First-principles data

formula & space group & case & theory & remark & result & measured \\
\hline
Bi1 In1 N4 Sc2 & #123 & under biaxial strain of +1% in the (001) plane & PBEsol & - & lattice constant a 4.723 Å; lattice constant c 4.692 Å; density 7.453 g/cm³; mean distance to the nearest neighbour 2.346 Å; shortest distance from Sc to its first shell of neighbours 2.346 Å; longest distance from Sc to its first shell of neighbours 2.361 Å & - \\
Mo1 S8 V1 W2 & #25 & under biaxial strain of -1.5% in the (010) plane & PBE+D3(BJ) & - & volume 17 Å³ per atom & - \\
InAlGa2As2Bi2 & Pm & - & LDA & - & bulk modulus 55 GPa & - \\
N8 Sn1 Ti5 & #166 & at the lattice parameters of SnGe$_5$N$_8$ & LDA & - & calculated smallest direct gap 0.778 eV & - \\
O3 Si1 Zn1 & #62 & - & rigid-ion Morse (force field) & without LO-TO splitting & top optical phonon 938 cm⁻¹ & - \\
Bi2 Pb2 Se5 & #164 & (0001) plane strained biaxially by +2%, remaining dimensions unchanged & GFN1-xTB (tight binding) & - & energy relative to the unstrained cell 7.785 meV/atom; mean in-plane stress, positive in tension 2.235 GPa & - \\
Zr3VTi4Si8 & Pmm2 & - & revPBE & - & volume 16 Å³ per atom & - \\
O4 Si1 Zr1 & #26 & - & PBEsol & - & energy of formation -2.9 eV per atom & O4 Si1 Zr1 (zircon, I41/amd): formation enthalpy -2033.4 kJ/mol (298 K) \\
Ba3 O9 Ti2 Zr1 & #25 & uniaxial [010] strain of -0.8% & PBEsol & doubtful & hole mass (harmonic mean over directions) 1.293 m_e & - \\
TiMo2ReS8 & Pmm2 & -1% biaxial strain in the (010) plane & GFN1-xTB (tight binding) & - & density of states within about 0.4 eV of the Fermi level 0.587 states/eV per atom & - \\
Cl1 F1 Sn1 & #129 & - & r2SCAN & without LO-TO splitting & top optical phonon 290 cm⁻¹ & - \\
ordered Li$_2$Zr$_{0.5}$Ti$_{0.5}$SiO$_5$ & #99 & under biaxial strain of +2.4% in the (001) plane & RPBE & - & mean electron mass 2.20 electron masses & - \\
AgCoAsCl & R3m & - & PBEsol & - & density 6.797 g/cm³; mean distance to the nearest neighbour 2.365 Å; lattice constant a 3.232 Å; lattice constant c 22.46 Å; mean distance from the Co site to its 6 nearest neighbours 2.364 Å & - \\
Hg5S2Se2Te & C222 & - & Stillinger-Weber (force field) & - & volume 28 Å³ per atom & - \\
Ti2TaMoSi4 & Pmm2 & - & r2SCAN & doubtful: it relaxed to a cell whose proportions differ from the given one's by over 8% & volume 15 Å³ per atom & - \\
C1 N5 Ta6 & #10 & - & SCAN & doubtful: it includes the strain energy of another functional's geometry & energy of formation -0.9 eV per atom & - \\
MoTi3NbN5 & I4mm & - & LAK & - & energy of formation -1.3 eV per atom & - \\
KScZr2O6 & Amm2 & - & r2SCAN & doubtful: it includes the strain energy of another functional's geometry & energy of formation -3.3 eV per atom & - \\
Hf1 O5 W1 & #107 & - & PBE & - & calculated smallest direct gap 1.548 eV & - \\
InAl2Sb2As & Imm2 & - & PBE & - & volume 30 Å³ per atom & - \\
C5 Nb1 W4 & #139 & - & LDA & - & density of states within about 0.2 eV of the Fermi level 0.475 states/eV per atom & - \\
ordered Sn$_{0.25}$Ge$_{0.5}$Si$_{0.25}$O$_2$ & #12 & under biaxial strain of +1.5% in the (001) plane & rigid-ion Morse (force field) & - & energy relative to the unstrained cell 6.428 meV/atom; mean in-plane stress, positive in tension 6.931 GPa & - \\
Bi2 Sb1 Sc1 Se2 Te4 & - & 2D form & PBE & doubtful & mean electron mass 0.31 electron masses & - \\
S3 Sb2 & - & 2D form & SCAN & - & electron affinity 5.1 eV & - \\